MACE-MPA-0 (machine-learned potential) predicts that WMoNi3Al7 (P312) has a bulk elastic modulus of 135 GPa.